DFT results

We ran r2SCAN+rVV10 on OsO2F (P212121) and found that its mass per unit volume is 8.24 g cm⁻³, its decomposition energy (negative if stable) is 30 meV/atom and its E_coh per atom is 5.16 eV per atom.
When NaIn (Fd-3m) is calculated with DFT (r2SCAN), the mass per unit volume is 4.66 g cm⁻³, the E_coh per atom is 1.99 eV per atom and the N(EF) is 0.14 per eV per atom. Experiment gives NaIn (Fd-3m) a density of 4.7 g/cm³ (B32).